Simulation summary

## YSc$_2$In$_2$N$_5$ [R3m, No. 160], +2.25% uniaxial strain along [0001]
GGA-PBEsol results
mean atomic volume: 13 A^3/atom